DFT results

Calculations on alpha-SnS [Pnma] with r²SCAN+rVV10 yield an enthalpy of formation of -0.5 eV per atom. As measured, SnS (Pnma) has a formation enthalpy of -100 kJ/mol, or -0.5182 eV/atom (298 K).

With DFT-r2SCAN, we obtain for La3Hf4N3 [R-3m] an enthalpy of formation of -1.0 eV per atom.

With DFT-r2SCAN, we obtain for Al₄Ni₃NaO₁₂ [C2/m] an enthalpy of formation of -2.2 eV per atom.

With DFT-r2SCAN, we obtain for AlV₇Ti₄ [P3̄m1] an enthalpy of formation of -0.1 eV per atom.

Calculations on CuLaSiTe₄ [P4/nbm] with r²SCAN+rVV10 yield an enthalpy of formation of -0.7 eV per atom.

Calculations on TaMnBaO₅ [P1̄] with r²SCAN+U yield an enthalpy of formation of -3.0 eV per atom.

With DFT-HSE06, we obtain for In₂Ca₂SrN₄ [C2/m] an enthalpy of formation of -0.4 eV per atom.

Calculations on VO₂F [P2₁/m] (spin polarization neglected) with r²SCAN+U yield an enthalpy of formation of -2.5 eV per atom.

With DFT-r2SCAN, we obtain for NbGaO₂ [P2₁] (spin polarization neglected) an enthalpy of formation of -2.0 eV per atom.

Calculations on Hf5C2 [P63/mmc] with DFT-r2SCAN yield an enthalpy of formation of -0.6 eV per atom.

Calculations on Ti₃HfO₅ [P1̄] with r²SCAN+U yield an enthalpy of formation of -2.9 eV per atom.

With DFT-r2SCAN, we obtain for ZnGeF₄ [I4̄] an enthalpy of formation of -2.4 eV per atom.

With DFT-r2SCAN, we obtain for Nb5Ru4B [P21/m] an enthalpy of formation of -0.4 eV per atom.

Calculations on IrAu₃OF₄ [P1̄] with DFT-r2SCAN yield an enthalpy of formation of -1.0 eV per atom.

Calculations on Co₁₁O₁₅Te₂ [P1̄] with r²SCAN+U+rVV10 yield an enthalpy of formation of -1.2 eV per atom.

Calculations on InZn₃Si [P1̄] with DFT-r2SCAN yield an enthalpy of formation of 0.1 eV per atom.

With r²SCAN+rVV10, we obtain for Sn₂Al₂CuP₅ [P3m1] an enthalpy of formation of -0.3 eV per atom.

Calculations on Nb₃Li₂O₃ [P2/m] with DFT-r2SCAN yield an enthalpy of formation of -1.9 eV per atom.

With r²SCAN+rVV10, we obtain for Ni₃Nb₂P₄ [P3̄m1] an enthalpy of formation of -0.8 eV per atom.

Calculations on Mn₃Te₄ [C2/m] with DFT-r2SCAN yield an enthalpy of formation of -0.5 eV per atom.

With r²SCAN+rVV10, we obtain for SnIn₂Se [R3m] an enthalpy of formation of -0.2 eV per atom.

With DFT-r2SCAN, we obtain for W₄Si₃ [P4mm] an enthalpy of formation of -0.2 eV per atom.

Calculations on SrMg2O3 [Immm] with r²SCAN+rVV10 yield an enthalpy of formation of -3.0 eV per atom.

With DFT-r2SCAN, we obtain for Ni₂Sr₃O₆ [R3̄c] an enthalpy of formation of -2.2 eV per atom.

Calculations on WBe₃ZnN₄ [R3m] with DFT-r2SCAN yield an enthalpy of formation of -0.8 eV per atom.

Calculations on V₂CrFeAgCsO₉ [P2₁/m] with DFT-r2SCAN yield an enthalpy of formation of -2.1 eV per atom.

With r²SCAN+U, we obtain for InMnF₃ [P2₁3] an enthalpy of formation of -2.4 eV per atom.

Calculations on MoV₂O₇ [P1̄] with r²SCAN+U+rVV10 yield an enthalpy of formation of -2.2 eV per atom.

With DFT-PBEsol, we obtain for Hf₂BeO₄ [I4/mmm] an enthalpy of formation of -2.5 eV per atom.

Calculations on CoAlO3 [R3c] with DFT-r2SCAN yield an enthalpy of formation of -2.3 eV per atom.

Calculations on PdMnSb₆ [Pn3̄] with r²SCAN+rVV10 yield an enthalpy of formation of -0.2 eV per atom.

Calculations on Ga₂InLaO₆ [Ibca] with DFT-r2SCAN yield an enthalpy of formation of -2.4 eV per atom.